Simulation summary

1. Cr2 Mg1 O7 [C2, monoclinic]: r2SCAN+U volume 13.8 Å³/atom
2. Al1 Be1 K3 S4 [C2, monoclinic]: DFT-PBE volume 24.9 Å³/atom
3. Ir1 K2 Mg1 O6 [Fm-3m, cubic]: DFT-PBE volume 12.8 Å³/atom
4. Fe2 O6 Pb1 Sr1 [Fm-3m, cubic]: r2SCAN+rVV10 volume 11.3 Å³/atom